[HSE06] Tb2CuB8O16 [P21/c] (remark: 4f levels left out): calculated least direct gap = 4.70 eV
[r2SCAN+rVV10] F7In3Zr [P1]: calculated least direct gap = 2.80 eV
[r²SCAN] B6F2Li2O9 [Cc]: calculated least direct gap = 7.00 eV
[HSE06] H6Li2O6Pd [P-3]: calculated least direct gap = 3.92 eV, calculated band gap with spin-orbit coupling = 3.87 eV
[HSE06] AuPS4 [P-1]: calculated least direct gap = 2.33 eV, calculated band gap with spin-orbit coupling = 1.90 eV, calculated least direct gap with spin-orbit coupling = 2.36 eV
[HSE06] BaCuSb [I4_1md]: calculated least direct gap = 0.83 eV, calculated band gap with spin-orbit coupling = 0.73 eV, calculated least direct gap with spin-orbit coupling = 0.78 eV
[HSE06] LiSr3RuO6 [R-3c]: calculated least direct gap = 2.93 eV
[HSE06] Rb2Tl2RhO6 [C2/m]: calculated least direct gap = 0.74 eV
[HSE06] CuPtWO6 [Pc]: calculated least direct gap = 2.33 eV, calculated band gap with spin-orbit coupling = 2.24 eV
[r2SCAN+rVV10] La2LiRbS4 [Cmcm]: calculated least direct gap = 2.34 eV
[HSE06] AlGaSe3 [Cmc2_1]: calculated least direct gap = 2.74 eV, calculated band gap with spin-orbit coupling = 2.55 eV
[HSE06] BaBiLaO6Sr [P-1]: calculated least direct gap = 3.79 eV, calculated band gap with spin-orbit coupling = 3.49 eV, calculated least direct gap with spin-orbit coupling = 3.83 eV
[HSE06] EuH6N3Rb [C2/c]: calculated least direct gap = 0.55 eV
[r²SCAN] Zn3TeO6 (zinc orthotellurate) [C2/c]: calculated least direct gap = 2.24 eV, calculated band gap with spin-orbit coupling = 1.96 eV
[r²SCAN] Na2S6SnY2 [C2/m]: calculated least direct gap = 2.02 eV, calculated band gap with spin-orbit coupling = 1.77 eV
[HSE06] C16H14CoN4O2S2 [P-1]: calculated least direct gap = 2.79 eV